{"formula": "the gas-phase dissociative electron attachment e⁻ + SeCl(NCO) → SeCl⁻ + NCO", "xc": "r2SCAN-D4//ωB97X-D3(BJ)", "remark": "not checked against measurements", "0 K thermochemical threshold energy [eV]": 0.07}
{"formula": "amorphous indium-gallium oxide (2:1 In:Ga)", "case": "Ga atom (bonded to 4 O; 2.80 Å from the defect) at interstitial H (charge -1; as a hydroxyl; nearest metals Ga at 2.4 Å, In at 2.6 Å, In at 2.6 Å, Ga at 2.8 Å and In at 2.9 Å)", "xc": "HSE06 on r2SCAN geometries", "remark": "such values missed their lab check; a learned potential made the glass; metals trap two of the electrons, and in HSE06 such forms are almost never as stable as charge +1", "C_Q (e²qQ/h) of ⁷¹Ga [MHz]": 17.0}
{"formula": "Al2Y", "sg": "Fd-3m, no. 227", "case": "complex of one Al atom on an Y site and one Y vacancy", "xc": "DFT (r2SCAN)", "remark": "not checked against measurements", "migration volume ΔVm [Å^3]": 2.8, "ν0 (Vineyard) [THz]": 20, "magnitude of the imaginary frequency at the saddle point [THz]": 2.9}
{"formula": "Cu2O(100) with 5.6 bridging OH per nm² (a model of copper's native oxide), carrying the product of O-H* + Ru(PhEt)(Et-chd) → O-Ru(PhEt)(Et-chd·H)*", "case": "reaction Ru(PhEt)(Et-chd·H)* + H2 → Ru(Et-chd·H)(H2)* + PhEt, 1.43 nm² cell", "xc": "r2SCAN+rVV10", "remark": "not checked against measurements; a lower path may exist; from a constrained structure, not a true saddle", "transition-state energy relative to the adsorbed state [eV]": 0.86, "ETS − E(separated reactants) [eV]": 0.76}
{"formula": "(111) surface of silicon with every outermost atom terminated by a single hydrogen atom", "case": "etch step (*Si)SiH(OH)2 + HCl(g) → *SiH + SiHCl(OH)2(g) (HCl breaking the last Si-Si back bond), 1.15 nm² cell", "xc": "HSE06-D3(BJ)//r2SCAN+rVV10", "remark": "its k-points omit Γ, so the gap may be too wide", "computed gap between the highest occupied and lowest unoccupied levels of the thin slab before reaction, including surface states [eV]": 1.85, "highest occupied orbital energy of the initial slab on the absolute vacuum scale [eV]": -5.15, "E_LUMO − E_vac of the slab before reaction [eV]": -3.29, "computed band gap of the thin slab at the transition state, including surface states [eV]": 1.86, "computed electronic band gap of the thin slab model at the end of the step, including surface states, with any evolved gas removed [eV]": 1.85, "highest occupied energy level of the slab relative to vacuum after the reaction step and removal of any gaseous product [eV]": -5.28}
{"formula": "Rh(acac)(cod) adsorbed on Rh(211)", "case": "acac: acetylacetonate, cod: 1,5-cyclooctadiene", "xc": "detailed balance with unit sticking on r2SCAN+rVV10//rev-vdW-DF2", "remark": "the same calculation in rev-vdW-DF2 missed its lab check on binding energies; the slab's lower magnetic state isn't used", "log10 k_des (s⁻¹) at 200 °C": -19.2, "log10 k_des (s⁻¹) at 300 °C": -12.4, "log10 k_des (s⁻¹) at 400 °C": -7.6}
{"formula": "gas-phase reaction Ge(OtBu)2 → Ge(OH)(OtBu) + Me2C=CH2", "xc": "PBE0-D3(BJ)", "remark": "not checked against measurements", "ΔH_rxn at 298 K [kJ mol⁻¹]": 59.7, "ΔS_rxn at 298 K and 1 bar [J/(mol K)]": 187}
{"formula": "single Cu adatom on the Ru(0001) surface whose outermost layer is one-quarter Sn", "xc": "RPBE", "remark": "the same calculation in r2SCAN+rVV10 missed its lab check on metal adatoms; the added element's arrangement is assumed", "adsorption energy referenced to the isolated gas-phase atom (negative if bound) [eV]": -2.570}
{"formula": "gaseous RuMe2", "case": "name: dimethylruthenium", "xc": "r2SCAN-D4//ωB97X-D3(BJ)", "remark": "not checked against measurements; a ground state's spin is unsure", "adiabatic EA [eV]": 0.74, "vertical photodetachment energy of the anion [eV]": 1.55}
{"formula": "gaseous AlHCl", "case": "name: chlorohydridoaluminium", "xc": "binary-encounter-Bethe (BEB) theory on Hartree-Fock orbitals with an ωB97M-V threshold", "remark": "not checked against measurements", "total ionization cross section at an incident electron energy of 10 eV [Å²]": 0.334, "total ionization cross section at an incident electron energy of 12 eV [Å²]": 0.666, "total ionization cross section at an incident electron energy of 15 eV [Å²]": 1.68, "total ionization cross section at an incident electron energy of 20 eV [Å²]": 3.57, "total ionization cross section at an incident electron energy of 30 eV [Å²]": 5.69, "total ionization cross section at an incident electron energy of 50 eV [Å²]": 6.96}
{"formula": "orthorhombic HfO2(100) film on an amorphous SiO2 substrate", "case": "mean line of the regular Hf atoms inside the orthorhombic HfO2 in a stack", "xc": "PBEsol ΔSCF on HSE06 geometries", "remark": "one small model of the interface", "difference of the Hf 4f binding energy from that of gaseous HfF4 (the solid's counted from the valence band maximum of orthorhombic HfO2, and the gas's from the vacuum level) [eV]": -10.56}
{"formula": "C", "sg": "Fd-3m", "case": "B on C's site next to N on C's site, charge 0, atom: N with 3 C at 1.53 Å and 1 B at 1.60 Å, part of the defect", "xc": "HSE06 ΔSCF on r2SCAN geometries", "remark": "such values missed their lab check", "N 1s BE shift referenced to the nitrogen-on-carbon defect with charge +1 [eV]": -1.82}
{"formula": "free-standing pristine monolayer 1H-WSe2", "xc": "HSE06+rVV10 on r2SCAN+rVV10 geometries", "E_HOMO vs. vacuum [eV]": -5.56, "lowest unoccupied molecular orbital (LUMO) energy with respect to vacuum [eV]": -3.50}
{"formula": "wurtzite AlN with In on 8.33% of the cation sites, with the dopants confined to every second basal plane", "case": "stress-free, Al44In4N48 cell", "xc": "DFT (r2SCAN)", "remark": "the same calculation in r2SCAN+rVV10 missed its lab check", "basal-plane high-frequency permittivity ε∞,11, 3 ∥ c": 4.37, "optical dielectric constant along the c-axis": 4.57}
{"formula": "hydroxyl-terminated α-Al2O3(0001) at a bridging OH coverage of 15.3 nm⁻²", "case": "O atom (in C2H7OSi; bonded to H and Si; accepting an H bond from O, donating an H bond to O) of the adsorbed product of the step O-SiMe2(NMe2)* + H2O → O-SiMe2(OH)* + HNMe2 (earlier: SiMe2(NMe2)2 binds at O-H and loses NMe2 as HNMe2), coverage 0.73 per nm²", "xc": "r2SCAN+rVV10", "remark": "the product may have lower forms", "bonded O–H distance [Å]": 0.98, "bonded O–Si distance [Å]": 1.66, "accepted H-bond length (H···acceptor, O donor) [Å]": 1.80, "H···O distance of the donated hydrogen bond [Å]": 1.83, "perpendicular height above the outermost heavy atom of the adsorbate-free substrate [Å]": 2.2}
{"formula": "NaBa2O", "sg": "Cmme, no. 67", "case": "r2SCAN structure, axes a < c < b", "xc": "hybrid DFT (HSE06)", "remark": "without dispersion, so weakly bound layers or chains may lie too far apart", "⟨vF⟩ [×10⁵ m/s]": 5.21}